Computed values

Task: estimate the DFT (PBEsol) result for orthorhombic Cd<sub>5</sub>S<sub>2</sub>Te<sub>3</sub> (#44).
Answer: Debye temperature from elastic constants 178.1 K

Task: estimate the DFT (PBEsol) result for tetragonal Ca<sub>2</sub>LaNi (#99).
Answer: Debye temperature from elastic constants 198.2 K